Computed values

With HISS, we obtain for model 3 of an N-containing O vacancy near the interface of SiO2 on Si(001) (in the silicon, 0.3 Å away from interface 1) (remark: one site in one model; not checked against measurements) a binding energy of N relative to a free N atom (positive if bound), charge state 0 before and after binding of 5.45 eV and a N binding energy with respect to the isolated atom, Fermi energy at the conduction-band edge of Si (positive if binding is favourable) of 6.34 eV.

With HSE06, we obtain for an O vacancy with added N near the interface of amorphous Al2O3 on β-Ga2O3(-201) (at a depth of 1.1 Å in amorphous Al2O3 from interface 1) (remark: one site in one model; not checked against measurements) a binding energy of N relative to a free N atom (positive if bound), charge state +1 before and after binding of 5.02 eV, a binding energy of N relative to a free N atom (positive if bound), charge state 0 before and after binding of 6.53 eV and a binding energy (positive if bound) relative to a free N atom (Fermi level at the CBM of β-Ga2O3) of 7.66 eV.

With r2SCAN, we obtain for V_O+N near the SiO2/4H-SiC polar-face interfaces (0.9 Å deep in amorphous SiO2 measured from interface 1, SiO2 on the (0001) Si face of 4H-SiC) (remark: one site in one model; its rebonding leaves an atom further out short of a bond; not checked against measurements) a binding energy of N relative to a free N atom (positive if bound), charge state +1 before and after binding of 5.21 eV.

With r2SCAN, we obtain for an O vacancy with added N near the interface of amorphous SiO2 on amorphous InGaZnO4 (2.2 Å into the amorphous InGaZnO4 from interface 2) (remark: one site in one model; not checked against measurements) a binding energy of N relative to a free N atom (positive if bound), charge state 0 before and after binding of 4.46 eV.

Calculations on (V_O + N) near the interface of amorphous SiO2 with overlying monoclinic HfO2(001) (2.5 Å from interface 1, on the monoclinic HfO2 side) with r2SCAN (remark: one site in one model; not checked against measurements) yield a binding energy of N relative to a free N atom (positive if bound), charge state +2 before and after binding of 2.25 eV, a binding energy of N relative to a free N atom (positive if bound), charge state +1 before and after binding of 3.93 eV, a binding energy of N relative to a free N atom (positive if bound), charge state 0 before and after binding of 5.71 eV, a binding energy of N relative to a free N atom (positive if bound), charge state -1 before and after binding of 9.18 eV, a binding energy (positive if bound) relative to a free N atom (Fermi level at mid-gap of monoclinic HfO2) of 6.24 eV and a binding energy (positive if bound) relative to a free N atom (Fermi level at the CBM of monoclinic HfO2) of 9.18 eV.

Calculations on V_O–N complex near the a-ZrO2/a-SiO2 interface (at a depth of 0.3 Å in amorphous ZrO2 from interface 1) with r2SCAN (remark: one site in one model; not checked against measurements) yield a binding energy of N relative to a free N atom (positive if bound), charge state +1 before and after binding of 4.12 eV, a binding energy of N relative to a free N atom (positive if bound), charge state 0 before and after binding of 5.05 eV and a nitrogen binding energy (positive when bound, relative to the free atom) for E_F at the bottom of the conduction band of amorphous ZrO2 of 8.07 eV.

With HSE06, we obtain for V_O–N complex near the a-HfO2/a-Al2O3 interface (at a depth of 0.1 Å in amorphous Al2O3 from interface 1) (remark: one site in one model; includes a wider rearrangement of the stack; not checked against measurements) a binding energy of N relative to a free N atom (positive if bound), charge state -1 before and after binding of 9.24 eV and a nitrogen binding energy (positive when bound, relative to the free atom) for E_F at the bottom of the conduction band of amorphous HfO2 of 9.21 eV.

Calculations on the oxygen-vacancy–nitrogen complex near the interface of o-Hf0.5Zr0.5O2(100) grown on a-SiO2 (offset 0.3 Å from interface no. 1 toward the interior of the orthorhombic Hf0.5Zr0.5O2) with HISS (remark: one site in one model; the passivant doesn't stay bonded at the defect; includes a wider rearrangement of the stack; its depth differs with its charge; not checked against measurements) yield a binding energy (positive if bound) relative to a free N atom (Fermi level at the VBM of orthorhombic Hf0.5Zr0.5O2) of 9.02 eV.

With HSE06+D3(BJ), we obtain for an S vacancy with added N near the interface of amorphous SiO2 on monolayer MoS2 (1.5 Å into the monolayer MoS2 from interface 1) (remark: one site in one model; a broken-symmetry spin state; not checked against measurements) a binding energy of N relative to a free N atom (positive if bound), charge state -1 before and after binding of 6.50 eV and a binding energy (positive if bound) relative to a free N atom, Fermi level at the CBM of monolayer MoS2 of 6.50 eV.

With r2SCAN, we obtain for a V_O–N complex near the a-Al2O3/bixbyite In2O3(001) interface (at a depth of 0.1 Å in amorphous Al2O3 from interface 1) (remark: one site in one model; includes a wider rearrangement of the stack; the defect moves or rebonds away from this site; not checked against measurements) a binding energy of N relative to a free N atom (positive if bound), charge state +1 before and after binding of 3.33 eV.